With anisotropic Eliashberg theory in PBEsol, we obtain for indium germanide (InGe7) (space group P-43m) an anisotropic Eliashberg Tc of 1.6 K. Calculations on strontium gold silicide (SrAuSi) (space group P-6m2) with anisotropic Eliashberg theory in PBEsol yield an anisotropic Eliashberg Tc of 0.9 K. With anisotropic Eliashberg theory in PBEsol, we obtain for α-Pt2Si an anisotropic Eliashberg Tc of 0.3 K. Calculations on yttrium thorium rhodium hydride (YThRh6H2) (space group Fm-3m) with anisotropic Eliashberg theory in PBEsol yield an anisotropic Eliashberg Tc of 0.8 K. Calculations on titanium platinum telluride (Ti6PtTe) (space group Pm-3) with anisotropic Eliashberg theory in PBEsol yield an anisotropic Eliashberg Tc of 0.1 K. Calculations on cobalt aluminum silicide (CoAlSi) (space group F-43m) with anisotropic Eliashberg theory in PBEsol yield an anisotropic Eliashberg Tc of 3.9 K. Calculations on intermetallic ZrNb6 (space group I4/mmm) with anisotropic Eliashberg theory in PBEsol yield an anisotropic Eliashberg Tc of 18.6 K. As measured, ZrNb6 (phase not stated) has a superconducting temperature of 10.8 K. Calculations on NaPtGa2 (space group Fm-3m) with anisotropic Eliashberg theory in PBEsol yield an anisotropic Eliashberg Tc of 0.6 K. With anisotropic Eliashberg theory in PBEsol, we obtain for intermetallic SrCu2 (space group I4_1/amd) an anisotropic Eliashberg Tc of 0.0 K. Calculations on Zr2MoPd (space group P4/mmm) with anisotropic Eliashberg theory in PBEsol yield an anisotropic Eliashberg Tc of 0.7 K. Calculations on Zr2CI2 (space group P-3m1) with anisotropic Eliashberg theory in PBEsol yield an anisotropic Eliashberg Tc of 0.0 K. With anisotropic Eliashberg theory in PBEsol, we obtain for lithium antimonide (Li8Sb3) (space group Immm) an anisotropic Eliashberg Tc of 0.0 K. With anisotropic Eliashberg theory in PBEsol, we obtain for TaBeB (space group P-6m2) an anisotropic Eliashberg Tc of 0.0 K. With anisotropic Eliashberg theory in PBEsol, we obtain for strontium copper germanide (SrCuGe3) (space group I4mm) an anisotropic Eliashberg Tc of 0.2 K. With anisotropic Eliashberg theory in PBEsol, we obtain for AcTc4Si2 (space group Cmmm) an anisotropic Eliashberg Tc of 4.9 K. With anisotropic Eliashberg theory in PBEsol, we obtain for intermetallic In2Pb4Sn (space group I4/mmm) an anisotropic Eliashberg Tc of 5.2 K. Calculations on TaAu2 (space group Immm) with anisotropic Eliashberg theory in PBEsol yield an anisotropic Eliashberg Tc of 0.3 K. With anisotropic Eliashberg theory in PBEsol, we obtain for intermetallic TiIn3 (space group I4/mmm) an anisotropic Eliashberg Tc of 0.0 K. With anisotropic Eliashberg theory in PBEsol, we obtain for intermetallic Hf4PtAg (space group P4/mmm) an anisotropic Eliashberg Tc of 0.4 K. With anisotropic Eliashberg theory in PBEsol, we obtain for intermetallic TiCu4Ag (space group F-43m) an anisotropic Eliashberg Tc of 4.3 K. With anisotropic Eliashberg theory in PBEsol, we obtain for molybdenum phosphide (MoP) (space group P6_3/mmc) an anisotropic Eliashberg Tc of 1.5 K. With anisotropic Eliashberg theory in PBEsol, we obtain for titanium oxide (Ti3O) (space group P6_322) an anisotropic Eliashberg Tc of 3.2 K. With anisotropic Eliashberg theory in PBEsol, we obtain for ThSe (space group Fm-3m) an anisotropic Eliashberg Tc of 0.0 K. Experiment gives it a superconducting temperature of 1.7 K. Calculations on thorium beryllium gallium boride (ThBeGa2B) (space group I4mm) with anisotropic Eliashberg theory in PBEsol yield an anisotropic Eliashberg Tc of 0.5 K.